Computed values

## C9H10N2S (space group #2)
r2SCAN+rVV10 results
mean Bader atomic volume of carbon: 9.2 Å3
mean Bader atomic volume of hydrogen: 6.0 Å3
mean Bader atomic volume of nitrogen: 12.9 Å3
mean Bader atomic volume of sulfur: 31.2 Å3

## Ga2Co2La (space group #129)
DFT (r2SCAN) results
heat of formation: -0.29 eV per atom

## Sc3RhGa2 (space group P4/mmm)
DFT (r2SCAN) results
unscreened Drude plasma frequency ħω_p: 3.95 eV
minimum unscreened plasma energy over polarizations: 3.59 eV
energy of the lowest plasmon mode: 14.09 eV
plasmonic FOM (−Re ε/Im ε) at 633 nm: 0.07
solar energy absorption of an opaque layer: 44 %
T_lum (film thickness 10 nm): 23 %

## ScNiIrGa (space group I-4m2)
DFT (r2SCAN) results
unscreened Drude plasma frequency ħω_p: 4.97 eV
minimum unscreened plasma energy over polarizations: 2.59 eV
energy of the lowest plasmon mode: 14.87 eV
plasmonic FOM (−Re ε/Im ε) at 633 nm: 0.02
solar energy absorption of an opaque layer: 42 %
T_lum (film thickness 10 nm): 30 %

## Pt7Ni4Cr (space group #2)
DFT (r2SCAN) results
n(Cr 3d) per atom summed over filled states: 4.9
occupied Cr 3d band center relative to the Fermi level: -2.34 eV
n(Ni 3d) per atom summed over filled states: 8.7
occupied Ni 3d band center relative to the Fermi level: -2.09 eV
n(Pt 5d) per atom summed over filled states: 9.0
occupied Pt 5d band center relative to the Fermi level: -3.70 eV

## SrCu4Si2 (space group I4/mcm)
DFT (r2SCAN) results
volume-specific absorption cross-section σ_abs/V of a small sphere in H₂O (400–700 nm): 15 μm²/μm³
volume-specific absorption cross-section σ_abs/V of a small sphere in H₂O (700–1350 nm): 10 μm²/μm³

## In2Pd4YSr (space group #187)
DFT (r2SCAN) results
electronic density of states at the Fermi level N(EF): 0.52 per eV per atom

## Sn3GaRh4Sr2 (space group #115)
DFT (r2SCAN) results
electronic density of states at the Fermi level N(EF): 0.49 per eV per atom